DFT results

| compound | symmetry | case | functional | result |
|---|---|---|---|---|
| CrFeNi$_2$ | #47 | +0.8% (001) biaxial strain | DFT (PBE) | lattice constant a 2.534 Å; lattice constant b 3.665 Å; lattice constant c 4.947 Å; density 8.142 g/cm³; mean distance to the nearest neighbour 2.470 Å; shortest distance from Ni to its first shell of neighbours 2.466 Å |
| Co3ZnF8 | P2/m | +3% uniaxial strain along [010] | DFT (PBEsol) | largest spin moment on one atom 2.629 μB |